DFT results

* copper cadmium gallium telluride (CuCd2GaTe4) (space group I-42m): DFT-HSE06 calculated band gap 1.34 eV